| formula | symmetry | functional | mean phonon frequency (Cu) [cm-1] | mean phonon frequency (Si) [cm-1] | mean phonon frequency (P) [cm-1] |
|---|---|---|---|---|---|
| Cu1 P3 Si2 | Imm2, no. 44 | r2SCAN | 158 | 348 | 321 |